First-principles data

Formula	Space group	System	Functional	Remark	Result
clean (110) surface of InP	-	reaction Ga(C2H5)3(g) → Ga(C2H5)2* + C2H5* (dissociative adsorption; Ga(C2H5)2 goes to the P atom and C2H5 to the In atom) at two bonded surface atoms (bare In and bare P), 1.47 nm² cell	transition-state theory on r²SCAN+rVV10	this method missed its lab check on barriers; a higher saddle may lie on the way	log10 of the rate constant of crossing the barrier in s⁻¹ (from the adsorbed state, 400 °C) 8.9; log10 of the rate constant of crossing the barrier in s⁻¹ (from the adsorbed state, 550 °C) 9.5; log10 of the rate constant of crossing the barrier in s⁻¹ (from the adsorbed state, 700 °C) 9.9
(110) ZnF$_2$	-	ligand transfer F* + SiCl(CH3)3 → Cl* + SiF(CH3)3, which hands Cl to a top Zn atom (originally bonded to 5 F), 1.65 nm² cell	RPBE//r²SCAN+rVV10	r2SCAN+rVV10 missed its lab check on barriers	activation barrier (from the adsorbed state) 0.87 eV; transition-state energy (relative to the separated reactants) 1.01 eV; reverse barrier (from the adsorbed products) 0.87 eV
ordered Mg$_{0.5}$Zn$_{0.5}$Se	#115	Ir-for-Zn substitution (Ir$_{\mathrm{Zn}}$), an ordered alloy	DD-RSH-CAM	-	distance from the Ir atom to its nearest neighbour, Se (charge -1) 2.45 Å; displacement of the Ir atom from the lattice site (charge -1) 0.48 Å
pristine (10-10) face of AlN	-	ordered monolayer of the sulfonic acid C10H5F17O3S (R-SO3H → RSO3* + H*, R = 1H,1H,2H,2H-perfluorodecyl, H* on a surface anion), 3.24 molecules per nm², 1 per cell	optB88-vdW on rev-vdW-DF2 geometries	this kind of calculation missed its lab check; such changes were mostly too negative	change in work function on coating (the step in the vacuum level, with no band bending) 0.05 eV
the first transition state in the aqueous cleavage of the Si-O bond of Si(OH)F2-OSiH3 (a cluster model of SiO2) by H3PO4	-	no further explicit waters, etchant at 1 mol/L, associative path; at this point: Si-O forms	ωB97M-V/SMD//B3LYP-D4	-	Si-O Wiberg bond order (bond to the leaving group) 0.75; intrinsic atomic orbital charge on the central Si 2.02 e; intrinsic atomic orbital charge on the leaving O -1.02 e; Si-O Wiberg bond order (forming bond) 0.23
homogeneous gas-phase abstraction Ru(C4H6)(C6H5C2H5) + O → Ru(cyclo[C(CH$_2$CH$_2$)CHCHCHCHCH])(CH$_2$CHCHCH$_2$) + OH	-	PhEt: ethylbenzene	transition-state theory with Eckart tunneling on ωB97M-V//ωB97X-D3(BJ) (ωB97X-V for some structures)	not checked against measurements; in ωB97M-V at 300 °C it's limited by collisions, so only an upper bound; overstated, as the saddle lies below the reactants; the pair may be trapped as a complex	log10 of the reaction probability per collision (100 °C, high-pressure limit) 0.0; log10 of the reaction probability per collision (200 °C, high-pressure limit) 0.0; log10 of the reaction probability per collision (300 °C, high-pressure limit) 0.0; log10 of the reaction probability per collision (400 °C, high-pressure limit) 0.0
tungsten carbide	#187	N in an interstitial position (N$_{\mathrm{i}}$), N takes a site of C and pushes that atom out, under 1 bar of N2, if no compound forms	r²SCAN+rVV10 on rescaled r²SCAN geometries	not checked against measurements	log10 of the solubility in N atoms per host atom (100 °C) -57.0; log10 of the solubility in N atoms per host atom (400 °C) -33.8; log10 of the solubility in N atoms per host atom (800 °C) -23.0
ordered Mg$_{0.5}$Zn$_{0.5}$O	#26	Ag-for-Zn substitution (Ag$_{\mathrm{Zn}}$), an ordered alloy	hybrid DFT (HSE06)	-	highest stable charge 1 e; lowest stable charge -1 e
a free-standing (0001) film of 4 cation layers cut from hexagonal (P-3m1) La2O3	-	indexed on a 3.9 × 3.9 × 6.1 Å cell, 2×2 cell, with 2 × (O added as a peroxide) on each face per 53 Å² cell	r²SCAN+rVV10	not checked against measurements	mean bond length in cation layer 1 (counted from the surface, mean of both faces) 2.422 Å; mean bond length in cation layer 2 (counted from the surface, mean of both faces) 2.444 Å
Cu(111) (clean surface)	-	Ge atom (bonded to 4 N) of intact adsorbed Ge(NMe2)4, coverage 1.14 per nm²	PBEsol ΔSCF on r²SCAN+rVV10 geometries	its lab check passed, but had no case like this; a 3p hole stands in for the 3d one; the hole is probably overscreened in this small cell	core-level Ge 3d5/2 binding energy (from the Fermi level, calibrated to one measured line) 31.61 eV
amorphous InGaZnO$_4$ cooled from the melt at 270 K/ps	-	O atom (neighbours Zn at 1.93 Å (which has 4 O), Zn at 2.09 Å (4 O), In at 2.18 Å (4 O), In at 2.23 Å (6 O); 3.15 Å from the defect) at an O vacancy (charge 0; the missing O was bonded to 2 In and 1 Ga; nearest metals In at 1.7 Å, In at 1.8 Å, Ga at 2.4 Å, Ga at 3.5 Å and In at 3.7 Å), 1 eV broadening, energy scale calibrated to ZnO's measured peak	r²SCAN with a full core hole	not checked against measurements; a learned potential made the glass; includes a lasting rearrangement of the glass	peak cross-section of the O K-edge absorption (1st of 4 peaks) 0.92 Mb; peak cross-section of the O K-edge absorption (2nd of 4 peaks) 0.68 Mb; peak cross-section of the O K-edge absorption (3rd of 4 peaks) 0.58 Mb; peak cross-section of the O K-edge absorption (4th of 4 peaks) 0.38 Mb
periclase (magnesia)	-	Tc-for-Mg substitution (Tc$_{\mathrm{Mg}}$), charge +2, spin 3/2, about Oh symmetry, nucleus: O with 1 Tc at 2.02 Å and 5 Mg at 2.15 to 2.24 Å, 2.02 Å from the atom with the most spin, mean of 6 alike	PBEsol on HSE06 geometries	-	isotropic ¹⁷O hyperfine coupling a -0.43 MHz; axial ¹⁷O hyperfine coupling b (A∥ = a + 2b) 3.14 MHz; quadrupole coupling eQVzz/h of ¹⁷O -2.70 MHz; net spin on the atom (in its Voronoi cell) 0.117 electrons
hafnon (hafnium orthosilicate)	-	Y-for-Hf substitution adjacent to H in an interstitial position (Y$_{\mathrm{Hf}}$–H$_{\mathrm{i}}$), charge -1, spin 1/2, about C1 symmetry, nucleus: O with 1 Si at 1.63 Å, 1 Hf at 2.09 Å and 1 Y at 2.41 Å, 1.9 Å from the atom with the most spin	hybrid DFT (HSE06)	this charge is never the stable one	principal ¹⁷O hyperfine value (smallest in size) -35.0 MHz; principal ¹⁷O hyperfine value (middle in size) -35.6 MHz; principal ¹⁷O hyperfine value (largest in size) -107 MHz; core-polarization part of the isotropic ¹⁷O hyperfine coupling 19.5 MHz
the aqueous equilibrium [Co(C2H4NO2)(H2O)4]²⁺ ⇌ [Co(C2H4NO2)(OH)(H2O)3]⁺ + H⁺	-	ligand, in any protonation state: glycinate	ωB97M-V/SMD//B3LYP-D4 with no outer waters and a literature proton hydration energy	this method missed its lab check; the method's mean absolute error on like measurements is 4.1 log units	pKa at 25 °C -1.4; standard Gibbs energy of reaction at 25 °C -8.1 kJ/mol
bare Ir(111)	-	band of the antisymmetric deformation of CH3 bonded to O (2 modes per cell) at the reacting site before the step OMe* + H* → MeOH (earlier: MeOH dissociates at a bond to H), 1.0 nm² cell	DFT-PBEsol	such values missed their lab check in r2SCAN+rVV10	harmonic wavenumber (intensity-weighted mean) 1270 cm-1
hydrogenated amorphous silicon-carbon alloy (a-SiC:H) with 42 at.% H (model composition Si$_{40}$C$_{44}$H$_{60}$)	-	reaction Si-Si + H2S → Si-SH + H-Si of one molecule with one Si-Si bond, at one 2.21 Å bond picked for a low transition state, with the attacked Si bonded to 1 H, 2 C and 1 Si, and the leaving Si to 3 C and 1 Si at angles of 88°, 100° and 115° to the bond, with the molecule beside it, before it reacts	r²SCAN+rVV10	the glass is a bond-switching model	Bader charge of the attacked Si 1.69 e; Bader charge of the leaving Si 2.28 e; Bader charge of the molecule's S 0.11 e; Bader charge of the transferred H -0.05 e
amorphous indium zinc oxide with an atomic In:Zn ratio of 2:1	-	H atom (neighbours In at 1.81 Å (which has 5 O), In at 1.91 Å (4 O); nearest O at 2.62 and 2.63 Å) at interstitial H (charge -1; as H on metal; nearest metals In at 1.8 Å, In at 1.9 Å, In at 3.0 Å, In at 3.4 Å and Zn at 3.7 Å)	LAK on r²SCAN geometries	such values missed their lab check, which had only other elements; a learned potential made the glass; usually not the lowest form at this charge; includes a lasting rearrangement of the glass	quadrupole coupling C_Q of ²H 0.062 MHz; field-gradient asymmetry η 0.28
Ta2N	P-3m1	free-standing 0.71 nm thick (10-10) film, 8 atomic layers, both faces Ta-terminated and cut 0.89 Å above the next Ta layer, 300 K, current along [0001]	PBEsol + non-self-consistent spin-orbit coupling on rescaled r²SCAN geometries	not checked against measurements; functionals differ widely on its moments	ballistic conductance per width 6.00 G₀/nm; ballistic conductance per cross-sectional area 0.657 ×10¹⁵ S/m²; ratio to the bulk's ballistic conductance per area 0.765; ratio to the bulk's conductivity (at the same constant relaxation time) 0.333
hydroxylated α-Al$_2$O$_3$(0001) surface with 15.3 bridging OH groups per nm²	-	Si atom (in a molecule with no bond to the surface; bonded to 2 H and 2 N) of intact adsorbed SiH2(NEt2)2, coverage 0.73 per nm²	PBEsol ΔSCF on r²SCAN+rVV10 geometries	not checked against measurements	core-level Si 2p3/2 binding-energy shift (relative to Si bonded to 2 H and 2 N in gaseous SiH2(NEt2)2) -0.81 eV
the transition state of the gas-phase addition W((CH3)3CN)2(N(CH3)2)2 + N2H4 → W((CH3)3CNH)((CH3)3CN)(N(CH3)2)2(NH2NH)	-	singlet path	ωB97X-D3(BJ)	-	H-N distance (breaking bond) 1.34 Å; H-N Mayer bond order (breaking bond) 0.41; W-N distance (forming bond) 2.35 Å; W-N Mayer bond order (forming bond) 0.52; H-N distance (forming bond) 1.24 Å; H-N Mayer bond order (forming bond) 0.48
titanium monosilicide	#62	vacancy-mediated migration of Cu, on Ti's site, paired with a vacancy of Ti, axes b < c < a, rich limits set by the pure elements or spontaneous vacancies, ignoring other compounds	DFT (r2SCAN)	this method missed its lab check; diffusion in real samples may be far faster	activation energy of diffusion with equilibrium vacancies (Ti-rich) 6.28 eV; activation energy of diffusion with equilibrium vacancies (Si-rich) 4.67 eV
CaF2(111)	-	reaction Ca* + 2 F* + 2 H2(g) → Ca vacancy + CaH2(g) + 2 HF(g) at a top Ca atom (originally bonded to 7 F), 1.52 nm² cell	r²SCAN+rVV10	this method missed its lab check on which materials etch	overall reaction energy per atom removed 11.24 eV
Al(111) (clean surface)	-	surface Al atom (bonded to 9 Al, and to W of the adsorbate; 0.1 Å below the adsorbate-free surface's top heavy atom) beside the adsorbed product of the step WF5* → WF4* + F* (earlier: WF6 dissociates at its bond to F), coverage 0.91 per nm²	r²SCAN+rVV10	not fully relaxed in its magnetic state; may be in another magnetic state; the product may have lower forms	shortest bond length Al-Al 2.76 Å; longest bond length Al-Al 2.92 Å; bond length Al-W (to the adsorbate) 2.47 Å
amorphous 1:1:4 indium-gallium-zinc oxide	-	O atom (neighbours Zn at 1.84 Å (which has 3 O), Zn at 1.96 Å (5 O), In at 2.13 Å (5 O)), defect-free, quenched sample 5	LAK ΔSCF on r²SCAN geometries	not checked against measurements; a learned potential made the glass	core-level O 1s binding-energy shift (relative to its element's mean in the defect-free film) -0.22 eV